Crystal, Symmetry, Theory, Remark, Mean distance from the Pb site to its 10 nearest neighbours [Å]
Pb₃SiSe, #156, DFT (PBE), doubtful, 3.585